Computed values

| crystal | symmetry | case | functional | result |
|---|---|---|---|---|
| Y2ZnAl | P4/mmm | - | vdW-DF3-opt1 | average DOS within approximately ±0.2 eV of the Fermi level 0.606 states/eV per atom; average electron speed at the Fermi level 3.452 10⁵ m/s; ΔE (vs. Fm-3m phase) -4.80 meV per atom |
| face-centered cubic palladium | - | (111) biaxial strain, ε = +1.5% | HISS | average DOS within approximately ±0.2 eV of the Fermi level 1.325 states/eV per atom; average electron speed at the Fermi level 4.100 10⁵ m/s |
| Al5CuRh4 | P4/mmm, tetragonal | - | DFT-PBEsol | average DOS within approximately ±0.2 eV of the Fermi level 0.240 states/eV per atom; modulus of rigidity (Hill average) 103.1 GPa; E_VRH 262.5 GPa; elastic stiffness coefficient c11 320.8 GPa; elastic stiffness coefficient c12 127.8 GPa; elastic stiffness coefficient c13 138.6 GPa |
| ZnRh3 | P4/mmm, tetragonal | - | DFT (LDA) | average DOS within approximately ±0.2 eV of the Fermi level 1.113 states/eV per atom |
| dicobalt silicide (Co2Si) | P-62m, hexagonal | - | MS2 | average DOS within approximately ±0.2 eV of the Fermi level 0.169 states/eV per atom; spin polarization near EF 44.56 %; maximum site-projected spin moment 1.273 Bohr magnetons |
| BaCoNiP2 | I-4m2 | - | r2SCAN+rVV10 | average DOS within approximately ±0.2 eV of the Fermi level 0.573 states/eV per atom; spin polarization near EF 12.87 %; maximum site-projected spin moment 1.093 Bohr magnetons |
| WTi | P4/nmm, tetragonal | - | DFT-r2SCAN | average DOS within approximately ±0.2 eV of the Fermi level 1.332 states/eV per atom; average electron speed at the Fermi level 3.320 10⁵ m/s; isotropically averaged Drude plasma energy 5.521 eV; in-plane Drude plasma frequency 5.984 eV; Drude ħω_p (c-axis component) 4.453 eV; directionally averaged resistivity–mean free path product 6.563 10⁻¹⁶ Ω m² |
| PdY | Cmcm, orthorhombic | -2.4% uniaxial strain parallel to [010] | DFT-HSE06 | average DOS within approximately ±0.2 eV of the Fermi level 0.536 states/eV per atom; average electron speed at the Fermi level 5.565 10⁵ m/s; strain-induced change in total energy 3.243 meV per atom; uniaxial normal stress (compression negative) -1.991 GPa |